Simulation summary

At the r2SCAN for the defects, against the other code's G0W0 band edges level, cubic double perovskite Ba2CaMoO6 shows an n-type pinning energy below the G0W0 conduction band minimum of -0.65 eV.
At the r2SCAN for the defects, against the other code's G0W0 band edges level, Bi2O3 in P-42_1c shows an n-type pinning energy below the G0W0 conduction band minimum of -0.04 eV.